DFT results

crystal, symmetry, functional, remark, result
ZnHfO3, R3c, DFT (r2SCAN), -, m_h* (harmonic average over directions) 2.720 mₑ
rhombohedral Mg₅Se₄Te, "R3m, No. 160", r²SCAN+rVV10, -, m_h* (harmonic average over directions) 0.528 mₑ
tetragonal Rb₂CdGeSe₄, "I-42m, No. 121", DFT (r2SCAN), -, m_h* (harmonic average over directions) 0.719 mₑ
monoclinic Cs₂PbZn₂S₄, "C2/m, No. 12", TASK, -, m_h* (harmonic average over directions) 1.254 mₑ
CdMg4O5, I-4m2, DFT (r2SCAN), doubtful, m_h* (harmonic average over directions) 1.640 mₑ
cubic Rb₂AuI, "Fm-3m, No. 225", rSCAN, -, m_h* (harmonic average over directions) 0.790 mₑ
Pb3MgS3Se, R3m, DFT (r2SCAN), -, m_h* (harmonic average over directions) 0.214 mₑ
trigonal Sn₃S₂Se₄, "P3m1, No. 156", rVV10, -, m_h* (harmonic average over directions) 0.635 mₑ; G_VRH 17.90 GPa; VRH-averaged elastic modulus E 45.92 GPa; elastic tensor component C11 98.26 GPa; elastic tensor component C12 29.94 GPa
rhombohedral CsYIn₂Br₆, "R3, No. 146", DFT (PBEsol), -, m_h* (harmonic average over directions) 0.844 mₑ; G_VRH 1.96 GPa; VRH-averaged elastic modulus E 5.59 GPa; elastic tensor component C11 17.66 GPa; elastic tensor component C12 15.94 GPa; elastic tensor component C13 10.40 GPa
rhombohedral In₇P₄As₃, "R3m, No. 160", DFT (r2SCAN), -, m_h* (harmonic average over directions) 0.104 mₑ
cubic Ba₆GeO₈, "Fm-3m, No. 225", DFT (PBEsol), -, m_h* (harmonic average over directions) 1.077 mₑ; G_VRH 40.04 GPa; VRH-averaged elastic modulus E 103.4 GPa; elastic tensor component C11 143.3 GPa; elastic tensor component C12 52.40 GPa
Cs3KLi2P2, Pm, SOGGA11, -, m_h* (harmonic average over directions) 2.183 mₑ
rhombohedral CdPbSSe, "R3m, No. 160", mBEEF, -, m_h* (harmonic average over directions) 0.816 mₑ
orthorhombic Ag₂ScF₅, "Immm, No. 71", DFT (PBEsol), -, m_h* (harmonic average over directions) 2.761 mₑ
trigonal In₄Al₂PAs₅, "P3m1, No. 156", PBEsol+D3(BJ), -, m_h* (harmonic average over directions) 0.120 mₑ
rhombohedral CsNaPtH₂, "R3m, No. 160", DFT (r2SCAN), doubtful: two programs disagree under PBEsol, m_h* (harmonic average over directions) 5.211 mₑ
rhombohedral MgY₂GeO₆, "R-3, No. 148", DFT (r2SCAN), doubtful, m_h* (harmonic average over directions) 1.164 mₑ
NaIrSSe, R3m, LMBJ, -, m_h* (harmonic average over directions) 1.128 mₑ
trigonal Sc₂YAl₃N₆, "P3m1, No. 156", DFT (PBEsol), doubtful: the gap is so narrow that the bands may be inverted, m_h* (harmonic average over directions) 0.437 mₑ
monoclinic SnPt₃O₈, "C2/m, No. 12", MVS, -, m_h* (harmonic average over directions) 2.270 mₑ
rhombohedral Na₂SiTeO₆, "R3, No. 146", DFT (PBEsol), doubtful, m_h* (harmonic average over directions) 5.386 mₑ
monoclinic Li₄H₂O₂BrCl, "Pm, No. 6", vdW-DF-C09, doubtful, m_h* (harmonic average over directions) 0.681 mₑ
Na4SrAs2, R-3m, DFT (r2SCAN), -, m_h* (harmonic average over directions) 0.623 mₑ
cubic Na₃LuO₃, "Pm-3m, No. 221", DFT (PBEsol), -, m_h* (harmonic average over directions) 0.652 mₑ; G_VRH 62.36 GPa; VRH-averaged elastic modulus E 152.9 GPa; elastic tensor component C11 200.6 GPa; elastic tensor component C12 39.04 GPa